According to HSE06 on r²SCAN+rVV10 geometries, orthorhombic Pca2_1 HfO2 with Gd and Ti on 12.5% and 6.25% of the cation sites and compensating V_O on 3.12% of the O sites (stress-free, one quasi-random Hf26Gd4Ti2O62 cell) (remark: not checked against measurements; the polar phase is strongly distorted; 4f levels left out) has a computed energy band gap (counting any defect levels) of 4.60 eV. At the HSE06 on r²SCAN+rVV10 geometries level, vacancy-compensated Zn-doped Pca2₁ Hf0.5Zr0.5O2, Zn on 6.25% of cation sites and vacancies on 3.12% of O sites (stress-free, one quasi-random Hf15Zr15Zn2O62 cell) (remark: not checked against measurements) shows a computed energy band gap (counting any defect levels) of 5.21 eV. At the DFT (LDA) level, layered hexagonal (held flat) ZnO with uncompensated vacancies on 6.25% of the O sites (stress-free, Zn48O45 cell) (remark: the same calculation in HSE06 missed its lab check) shows a computed energy band gap (counting any defect levels) of 1.52 eV. At the HSE06 on r²SCAN+rVV10 geometries level, Mg-Ti co-doped wurtzite AlN with 16.7% Mg and 16.7% Ti on the cation sites ((0001) film at -3% biaxial strain, one quasi-random Al32Mg8Ti8N48 cell) (remark: this method missed its lab check) shows a computed energy band gap (counting any defect levels) of 2.61 eV. According to HSE06 on r²SCAN+rVV10 geometries, rock-salt GaN with 12.5% Zr substitution and 4.17% compensating cation vacancies (both per cation site) (stress-free, one quasi-random Ga40Zr6N48 cell) (remark: this method missed its lab check) has a computed energy band gap (counting any defect levels) of 2.90 eV. According to HSE06 on r²SCAN+rVV10 geometries, gallium and tantalum co-doped ZrO2, monoclinic P21/c polymorph, 12.5% and 12.5% of cation sites respectively (stress-free, one quasi-random Zr24Ga4Ta4O64 cell) (remark: not checked against measurements) has a computed energy band gap (counting any defect levels) of 4.87 eV. According to DFT-r2SCAN, Ga-Y co-doped wurtzite AlN with 4.17% Ga and 4.17% Y on the cation sites (stress-free, one quasi-random Al44Ga2Y2N48 cell) (remark: the same calculation in HSE06 missed its lab check) has a computed energy band gap (counting any defect levels) of 4.47 eV. At the HSE06 on r²SCAN+rVV10 geometries level, HfO2 (polar orthorhombic, No. 29) doped with La and Ta on 6.25% and 6.25% of the cation sites respectively ((001) film at -2% biaxial strain, one quasi-random Hf28La2Ta2O64 cell) (remark: not checked against measurements) shows a computed energy band gap (counting any defect levels) of 5.31 eV.